Computed values

Calculations on AlNO4 [P3121] with MACE-MPA-0+D3(BJ) (machine-learned potential) yield a lowest Γ-point phonon frequency excluding acoustic modes (imaginary reported as negative) of 84.13 cm^-1.
With DFT (PBEsol), we obtain for cesium hexachloromolybdate(IV) (Cs2MoCl6) [Fm-3m] a C44 of 7.33 GPa, a maximum spin magnetic moment on a single atom of 1.602 μB, a Poisson's ratio (Voigt–Reuss–Hill average) of 0.295, a polycrystalline longitudinal elastic wave velocity vl of 2.313 km/s, a transverse wave speed cT in a polycrystalline solid of 1.247 km/s and a Debye temperature from elastic constants of 134.4 K.
With DFT-LDA, we obtain for Ga7AlP3As5 [Cm] a hole effective mass (harmonic mean over directions) of 0.104 m_0.
With PET-OMat-S (machine-learned potential), we obtain for Pb2CGe [R3m] a modulus of rigidity (Hill average) of 16.28 GPa, a Hill Young's modulus EH of 43.74 GPa, a C11 of 63.51 GPa, a C12 of 31.00 GPa, a C13 of 39.16 GPa and a C33 of 79.20 GPa.